Q: What does r2SCAN ΔSCF on r2SCAN+rVV10 geometries give for a Cl atom (in ClMoO2; bonded to Mo) of the adsorbed product of the step O-SiMe3* + MoO2Cl2 → O-MoO2Cl* + SiMe3Cl (earlier: SiMe3(NMe2) binds at O-H and loses NMe2 as HNMe2) on OH-terminated α-cristobalite SiO2(101) bearing 4.9 single Si–OH groups per square nanometer (at a coverage of 0.61/nm²) (remark: not checked against measurements; the product may have lower forms)?
A: The ΔBE(Cl 2p3/2) vs. Cl bonded to Mo in MoO2Cl2(g) is -1.06 eV, the Cl 2p3/2 CLS in the initial-state approximation, relative to Cl bonded to Mo in isolated MoO2Cl2 molecules is -0.40 eV and the screening contribution to the Cl 2p3/2 binding energy shift with respect to Cl bound to Mo in gaseous MoO2Cl2 is -0.66 eV.

Q: What does r2SCAN ΔSCF on r2SCAN+rVV10 geometries give for a Cl atom (in C3H7ClSi; bonded to Si, and to Ru of the surface) of reacted Si(nPr)Cl3 (split into C3H7ClSi (on O and Ru) and 2 × Cl (on Ru)) on Ru(0001)-p(2×2)-O (θ = 1/4, hcp sites) (at a coverage of 0.99/nm²) (remark: not checked against measurements; other products may be lower)?
A: The core-level Cl 2p3/2 binding-energy shift (relative to Cl bonded to Si in gaseous Si(nPr)Cl3, after adding the adsorbate-free surface's work function) is -2.24 eV, the initial-state part of the Cl 2p3/2 shift (relative to Cl bonded to Si in gaseous Si(nPr)Cl3, after adding the adsorbate-free surface's work function) is 0.59 eV and the final-state (screening) part of the Cl 2p3/2 shift (relative to Cl bonded to Si in gaseous Si(nPr)Cl3, after adding the adsorbate-free surface's work function) is -2.83 eV.

Q: What does r2SCAN ΔSCF on r2SCAN+rVV10 geometries give for a Cl atom (bonded to Al of the surface) of the adsorbed product of the step HfCl4 → HfCl3* + Cl* on pristine (0001) facet of α-phase Al2O3 (at a coverage of 0.73/nm²) (remark: not checked against measurements; the product may have lower forms)?
A: The ΔBE(Cl 2p3/2) vs. Cl bonded to Hf in HfCl4(g) is -3.46 eV, the Cl 2p3/2 CLS in the initial-state approximation, relative to Cl bonded to Hf in isolated HfCl4 molecules is -3.06 eV and the screening contribution to the Cl 2p3/2 binding energy shift with respect to Cl bound to Hf in gaseous HfCl4 is -0.40 eV.

Q: What does HSE06 ΔSCF on r2SCAN+rVV10 geometries give for a Cl atom (in Cl3Ti; bonded to Ti, and to Hf of the surface) of reacted TiCl4 (split into Cl3Ti (on Hf and O) and Cl (on Hf)) on clean (001)-oriented monoclinic HfO2 surface (at a coverage of 0.95/nm²) (remark: not checked against measurements; the surface is metastable, as it has a lower form; other products may be lower)?
A: The ΔBE(Cl 2p3/2) vs. Cl bonded to Ti in TiCl4(g) is -1.44 eV.